First-principles data

Within r2SCAN, LiCuCl<sub>2</sub> (space group Pmn2<sub>1</sub>, orthorhombic) (remark: doubtful: it includes the strain energy of another functional's geometry) is found to have a heat of formation of -1.30 eV atom⁻¹. ordered MoSe<sub>1.5</sub>Te<sub>0.5</sub> (space group Pmn2<sub>1</sub>, orthorhombic) was studied in PBE+D3(BJ), where its heat of formation equals -0.56 eV atom⁻¹. ordered Rb<sub>0.5</sub>Na<sub>0.5</sub>O<sub>4</sub>Br (space group R3m, rhombohedral) was studied in PBE+D3(BJ) (remark: doubtful), where its heat of formation equals -0.30 eV atom⁻¹. Within PBE, rhenium ditelluride (ReTe<sub>2</sub>) (space group P-3m1, trigonal) (remark: doubtful: it includes the strain energy of another functional's geometry) is found to have a heat of formation of 0.38 eV atom⁻¹.